- TiSiC2 (P63mc): MACE-MPA-0+D3(BJ) (machine-learned potential) shear modulus (Hill average) 54.51 GPa, Young's modulus (Hill average) 148.4 GPa, elastic constant C11 292.1 GPa, elastic constant C12 189.5 GPa, elastic constant C13 108.1 GPa, elastic constant C33 244.2 GPa
- CsRbSe (P4/nmm), 1 + 1 superlattice: DFT (PBE) shear modulus (Hill average) 5.82 GPa, Young's modulus (Hill average) 15.19 GPa, Poisson's ratio (Hill average) 0.304, longitudinal speed of sound in a polycrystal 2.450 km/s, transverse speed of sound in a polycrystal 1.299 km/s, elastic Debye temperature 119.2 K
- Rb2SnCdI6 (P4/m): PET-OMat-S (machine-learned potential) shear modulus (Hill average) 6.38 GPa, Young's modulus (Hill average) 17.01 GPa, elastic constant C11 22.87 GPa, elastic constant C12 15.04 GPa, elastic constant C13 11.08 GPa, elastic constant C33 34.21 GPa
- CdZn3Se2Te2 (P3m1): Stillinger-Weber (force field) shear modulus (Hill average) 28.12 GPa, Young's modulus (Hill average) 73.81 GPa, elastic constant C11 105.0 GPa, elastic constant C12 50.27 GPa, elastic constant C13 42.79 GPa, elastic constant C33 108.7 GPa
- InN2Y (R-3m, #166): PET-MAD-S 1.6 (machine-learned potential) shear modulus (Hill average) 84.44 GPa, Young's modulus (Hill average) 219.9 GPa, elastic constant C11 334.2 GPa, elastic constant C12 121.4 GPa, elastic constant C13 106.2 GPa, elastic constant C33 330.1 GPa
- RhNiCu (Imm2): PET-OMat-S (machine-learned potential) shear modulus (Hill average) 69.20 GPa, Young's modulus (Hill average) 184.8 GPa, highest zone-centre vibration of the computed cell 234.4 cm⁻¹, Poisson's ratio (Hill average) 0.335, longitudinal speed of sound in a polycrystal 5.268 km/s, transverse speed of sound in a polycrystal 2.623 km/s
- ordered Hf0.5Ti0.5N (C2/m, #12): PET-OMat-S (machine-learned potential) shear modulus (Hill average) 143.2 GPa, Young's modulus (Hill average) 360.9 GPa, Poisson's ratio (Hill average) 0.261, longitudinal speed of sound in a polycrystal 6.716 km/s, transverse speed of sound in a polycrystal 3.822 km/s, elastic Debye temperature 572.6 K
- Ge2W (I4/mmm, #139): SevenNet-0 (machine-learned potential) shear modulus (Hill average) 45.20 GPa, Young's modulus (Hill average) 124.3 GPa, elastic constant C11 199.5 GPa, elastic constant C12 147.9 GPa, elastic constant C13 127.2 GPa, elastic constant C33 303.3 GPa
- CHf3N (R-3, #148): PET-OMat-S (machine-learned potential) shear modulus (Hill average) 109.3 GPa, Young's modulus (Hill average) 275.8 GPa, elastic constant C11 340.3 GPa, elastic constant C12 127.2 GPa, elastic constant C13 108.6 GPa, elastic constant C33 364.3 GPa
- ordered Zr0.5Ti0.5TaW (Pmna, #53), 2 + 2 superlattice: PET-OMAD-S (machine-learned potential) shear modulus (Hill average) 62.72 GPa, Young's modulus (Hill average) 169.0 GPa
- H2LaO4Y (P-1, #2), 2 + 2 superlattice: MACE-MPA-0 (machine-learned potential) shear modulus (Hill average) 44.36 GPa, Young's modulus (Hill average) 115.4 GPa, Poisson's ratio (Hill average) 0.301, longitudinal speed of sound in a polycrystal 5.649 km/s, transverse speed of sound in a polycrystal 3.014 km/s, elastic Debye temperature 432.1 K
- Ni2GeAl (P4/mmm): MACE-MPA-0 (machine-learned potential) (remark: doubtful: it relaxed to a cell whose proportions differ from the given one's by over 8%) shear modulus (Hill average) 38.66 GPa, Young's modulus (Hill average) 107.1 GPa, elastic constant C11 217.1 GPa, elastic constant C12 101.7 GPa, elastic constant C13 145.5 GPa, elastic constant C33 181.5 GPa
- ordered Cs0.5Rb0.5O (Pmmm, #47), 2 + 2 superlattice: MACE-MPA-0+D3(BJ) (machine-learned potential) shear modulus (Hill average) 6.41 GPa, Young's modulus (Hill average) 17.65 GPa, Poisson's ratio (Hill average) 0.378, longitudinal speed of sound in a polycrystal 2.790 km/s, transverse speed of sound in a polycrystal 1.236 km/s, elastic Debye temperature 142.4 K
- CaLaPbSn5 (Pmmm, #47), 2 + 2 superlattice: PET-OMat-S (machine-learned potential) shear modulus (Hill average) 18.43 GPa, Young's modulus (Hill average) 48.82 GPa, Poisson's ratio (Hill average) 0.325, longitudinal speed of sound in a polycrystal 3.133 km/s, transverse speed of sound in a polycrystal 1.596 km/s, elastic Debye temperature 175.1 K
- GeKSb (P63mc, #186): PET-OMAD-S (machine-learned potential) shear modulus (Hill average) 15.53 GPa, Young's modulus (Hill average) 39.07 GPa, elastic constant C11 48.12 GPa, elastic constant C12 15.55 GPa, elastic constant C13 17.68 GPa, elastic constant C33 44.16 GPa
- ClNTh (P4/nmm, #129): r2SCAN meta-GGA shear modulus (Hill average) 44.83 GPa, Young's modulus (Hill average) 115.2 GPa, elastic constant C11 184.0 GPa, elastic constant C12 61.52 GPa, elastic constant C13 60.56 GPa, elastic constant C33 101.6 GPa